formula, space group, system, functional, remark, V/N [Å³/atom]
Ga7Sb5As2, "R3m, #160", under 1 GPa, PET-OMAD-S+D3(BJ) (machine-learned potential), -, 25.5
LuSnSbO6, "P312, #149", -, r2SCAN+D3(BJ), -, 12.6
Zn4S3Se, "R3m, #160", -, r²SCAN, -, 20.3
K2Na2ThS4, "C2/m, #12", -, GGA-PBEsol, -, 29.4
Sr4BiTeSBr, "I-4m2, #119", -, r²SCAN, -, 34.8
Ca3Ag, P-6m2, -, r²SCAN, -, 36.1
ErPdSn, "P-62m, #189", -, GGA-PBEsol, -, 21.1
H3OI, "R3m, #160", -, SCAN+rVV10, doubtful: it relaxed to a cell whose proportions differ from the given one's by over 8%, 15.7
MnCoF6, "R-3, #148", -, r²SCAN, not the ground state, 11.8
BaAg2Pb2, "I4/mmm, #139", -, r²SCAN, -, 29.1
Cd5S4Te, "I-4m2, #119", -, SevenNet-0 (machine-learned potential), -, 28.0
Te4AsP3Cl4, "P3m1, #156", -, r2SCAN+D3(BJ), doubtful: it relaxed to a cell whose proportions differ from the given one's by over 8%, 25.5
CaMg2P2, "P-3m1, #164", -, PBEsol+D3(BJ), -, 20.6
GdSnN, "P4/nmm, #129", -, GGA-PBEsol, -, 21.2
PbCl4 (tetrachloroplumbane), "C2/c, #15", under 3 GPa, r2SCAN+D3(BJ), -, 25.3
Pd4SiGe3, "Pmm2, #25", -, HSE, -, 20.1